amorphous InGaZnO4 quenched at 270 K/ps, In atom (neighbours O at 2.03, 2.07, 2.11, 2.32 and 2.49 Å; nearest metal Zn at 3.14 Å; 4.53 Å from the defect) at an O vacancy (charge +1; the missing O was bonded to 1 In and 2 Zn; nearest metals Zn at 1.7 Å, In at 1.9 Å, Zn at 2.3 Å, In at 3.3 Å and Zn at 3.3 Å) by r2SCAN meta-GGA (remark: a learned potential made the glass; it may ionize in a larger cell; this form is never the stable one in HSE06) → atomic s spin population ρ_s in the PAW sphere 0.002 electrons, on-site p spin magnetisation within the PAW radius 0.000 electrons, d-projected spin population within the atomic PAW sphere 0.000 electrons
the gas-phase reaction Si(allyl)F3 → SiF3 + allyl by r2SCAN-D4//PBE0-D3(BJ) (remark: not checked against measurements) → bond dissociation energy at 298 K (as an enthalpy) 314.2 kJ/mol
α-quartz SiO2(10-10) with 7.6 vicinal silanols per nm², band of the O-H stretch of hydrogen-bonded OH bonded to Si (5 modes per cell), 1.3 nm² cell by DFT (PBEsol) → mean bond distance of the stretching bonds 1.002 Å
gaseous Ir(SiH3)⁺, doublet, rearranged, cation of: (silyl)iridium by ωB97X-D3(BJ) → Hirshfeld charge on Ir 0.42 e, spin population (Hirshfeld) of the iridium atom 0.99
atomic N adsorbed on hydroxylated wurtzite ZnO(10-10), with 3.0 terminal OH, 3.0 bridging OH and 3.0 H2O per nm², coverage 0.75 per nm² by r2SCAN+rVV10 (remark: at best metastable, as a reacted form is lower in r2SCAN+rVV10; a bond of the surface opens) → d_min(N_ads-Zn_surf) 1.95 Å, d_min(N_ads-O_surf) 1.42 Å, min. d(H···N), H-bond with surface O-H as the donor 1.60 Å
a-InGaZnO (In:Ga:Zn = 4:2:3), O atom (neighbours Zn at 1.91 Å (which has 4 O), Zn at 2.05 Å (5 O), In at 2.13 Å (6 O)), defect-free, quenched sample 4, 1 eV broadening, energy scale calibrated to ZnO's measured peak by LAK with a full core hole on r2SCAN geometries (remark: not checked against measurements; a learned potential made the glass) → O K-edge XAS cross section at the maximum of the sole peak 1.01 Mb
Si52N56H16 model of Si-rich a-SiN:H with 13% hydrogen content, reaction Si-N + HF → Si-F + H-N of one molecule with one Si-N bond, at one 1.75 Å bond picked as typical, with the attacked Si bonded to 4 N, and the leaving N to 3 Si at angles of 118° and 127° to the bond, before the molecule comes by r2SCAN+rVV10 (remark: the glass is a bond-switching model) → net Bader charge of the silicon atom under attack 3.08 e, Bader charge of the leaving nitrogen -2.30 e
Al3Li in Pm-3m, No. 221, aluminum monovacancy (VAl) by r2SCAN + transition-state theory with r2SCAN vibrations (remark: this method missed its lab check on diffusion in compounds; its lowest form is Li vacancy plus Li on Al's site) → lg D of the migrating defect, D in cm² s⁻¹, 300 °C -9.3
the reaction WOI* → WI* + O* on Si-terminated tetragonal WSi2(112) by RPBE//rev-vdW-DF2 (remark: the saddle has no imaginary mode on a rigid slab; the barrier may be too low, as DFT didn't follow the whole path) → forward barrier E_a,fwd, referenced to the adsorbed reactant 1.19 eV
isolated Al adatom at an Si-alloyed B-type step edge on Al(111) (Si in alternate edge sites) by transition-state theory on r2SCAN+rVV10 (remark: this method missed its lab check on barriers; the added element's arrangement is assumed; the prefactor is assumed, and may be tenfold off; only a scale, as the barrier is under 3 kT) → push-out rate per path for descending the step at 100 °C 2.8e+11 s⁻¹, push-out rate per path for descending the step at 250 °C 6.1e+11 s⁻¹, push-out rate per path for descending the step at 400 °C 9.3e+11 s⁻¹
ring opening of adsorbed cyclo[CCCH(O)CHCHCH] to CCHCHCHCH(C)O* on Ru(10-15) by rev-vdW-DF2 (remark: not checked against measurements) → ΔE_r (each adsorbed species calculated separately) -0.41 eV
wurtzite AlN, germanium–carbon defect pair (GeAl–CN), in its lowest form at each charge by DD-r2SCAN (remark: not checked against measurements) → E(0/2-) - E_VBM 6.03 eV, pressure coefficient of ε(0/-2) − E_V 26 meV/GPa, pressure dependence of the (0/-2) level depth below E_C, d(E_C − E_T)/dP 18 meV/GPa
a-InGaZnO (In:Ga:Zn = 3:1:1), In atom (bonded to 6 O; 3.00 Å from the defect) at interstitial H (charge -1; as a hydroxyl; nearest metals Ga at 2.5 Å, In at 2.7 Å, In at 3.0 Å, In at 3.0 Å and In at 3.3 Å) by r2SCAN meta-GGA (remark: such values missed their lab check, which had only other elements; a learned potential made the glass; it may ionize in a larger cell; metals trap two of the electrons, and in HSE06 such forms are almost never as stable as charge +1; includes a lasting rearrangement of the glass; the sign means little, as η is near 1) → ¹¹⁵In NMR quadrupolar coupling parameter C_Q 185 MHz, quadrupole asymmetry parameter η 0.95
gas-phase oxidative-addition pathway from RhCl(CO) + H2 to RhH2Cl(CO) by ωB97M-V//ωB97X-D3(BJ) (remark: this method missed its lab check on activation energies; spin-contaminated) → activation enthalpy ΔH‡ at 298 K for the singlet pathway from isolated reactants 20.8 kJ/mol
Zr5Al4 in P63/mcm, r2SCAN structure by HSE06 hybrid DFT → average Fermi velocity 3.78 ×10⁵ m/s
gaseous HfF2(OH)2 by PBE0-D3(BJ) → total dipole moment 3.44 D, HOMO level -9.67 eV, calculated HOMO-LUMO energy gap 8.97 eV, ZPE correction to the electronic energy 73.5 kJ/mol, standard entropy S° at 298 K 384 J/(mol K), wavenumber of the strongest IR-active mode in the harmonic approximation 4040 cm-1
hexagonal GaN (P63mc) with Mg substituting for 6.25% of the Ga atoms (2.7×10²¹ cm⁻³), periodic array of neutral dopants, at the undoped r2SCAN lattice, no spin-orbit coupling by LAK on r2SCAN geometries (remark: the same calculation in HSE06 missed its lab check) → calculated Δ(E_C − E_V) of the pristine host with the same density p of jellium-compensated holes 0.060 eV, upward shift of the absorption onset energy (pristine host, same hole density, uniform neutralising background) 0.537 eV, hole effective mass from the plasma frequency (undoped host in jellium, same p) 1.47 m_e, bare plasma frequency ω_p of the pristine host at equal hole density in a uniform neutralising background 1.61 eV
Si(OSiH3)2Cl–OSiH3 + H2O (aqueous Si–O cleavage assisted by H3PO4, SiO2 cluster model), 3 further explicit waters, etchant at 1 mol/L, associative path by ωB97M-V/SMD//B3LYP-D4 (remark: this method missed its lab check) → electronic complexation energy (reactant complex minus separated reactants) -37.4 kJ/mol, ΔE_elec of TS1 (Si-O formation) vs. separated reactants -17.6 kJ/mol, ΔE_elec of the H-transfer transition state TS2 vs. separated reactants 9.8 kJ/mol, ΔE_el(separated reactants → adduct IM2) -11.5 kJ/mol, ΔE_elec of the third TS (2 H transfers) relative to the isolated reactants -3.7 kJ/mol, ΔE(IM3, adduct) relative to separated reactants -15.2 kJ/mol
reaction Ir(Me-amd)(CO)2* → Ir(Me-amd)(CO)* + CO* on Ir(111), Me-amd: N,N'-dimethylacetamidinate by harmonic transition-state theory on RPBE//rev-vdW-DF2 → lg(k_fwd/s⁻¹) at 200 °C 0.9, lg(k_fwd/s⁻¹) at 300 °C 2.3, lg(k_fwd/s⁻¹) at 400 °C 3.4, log10(k_rev/s⁻¹) at 300 °C, per site at unit coverages 5.5, log10 of the reactive sticking probability at 300 °C -4.1
AlCl3 adsorbed on fluorinated monoclinic ZrO2(001), with 7.5 bridging F per nm², coverage 0.93 per nm², intact by RPBE-D3//r2SCAN+rVV10 (remark: not checked against measurements) → adsorption energy relative to ½ Al2Cl6 -1.09 eV
gaseous ZrF(NMe2)2⁺, singlet, cation of: bis(dimethylamido)fluorozirconium by ωB97X-D3(BJ) → Hirshfeld charge on Zr 1.07 e, Hirshfeld charge on F -0.25 e, Hirshfeld partial charge on each N(CH3)2 ligand 0.09 e
O-covered Mo(110) (0.50 ML, threefold sites, 2×1), O atom (bonded to C, and to 2 Mo of the surface) of intact adsorbed RuCpEt(CO)2, coverage 0.89 per nm² by RPBE ΔSCF on r2SCAN+rVV10 geometries (remark: its lab check passed, but had no case like this) → O 1s core-level binding energy (CLBE, Fermi-level reference, aligned to one measured peak) 531.66 eV
aqueous conversion of [Ce(C4H4O6)(H2O)6]⁺ (dodecahedral, doublet, ligand bound by 2 carboxyl O, protonated at alcohol O ×2) to [Ce(C4H4O6)(H2O)5]⁺ (dodecahedral, doublet, ligand bound by 1 alcohol OH and 2 carboxyl O, protonated at alcohol O and coordinated alcohol O), balanced by liquid water; ligand, in any protonation state: L-tartrate by LC-ωPBE-D3(BJ)/SMD//B3LYP-D4 with no outer waters (remark: not checked against measurements) → standard Gibbs energy difference (products − reactants) at 25 °C -5.5 kJ/mol
otherwise clean Si(001)-2×1 with rebonded SB steps, reaction H* + H* → H2(g) (recombinative desorption) at two neighbouring rebonded atoms at a step's foot (Ge-H and Ge-H), 4.73 nm² cell by rev-vdW-DF2//r2SCAN+rVV10 (remark: r2SCAN+rVV10 missed its lab check on barriers; a structure isn't fully relaxed; the steps were kept buckled, though a level form with spins is lower in some methods) → activation energy 1.30 eV, barrier for the back reaction of the adsorbed products 0.29 eV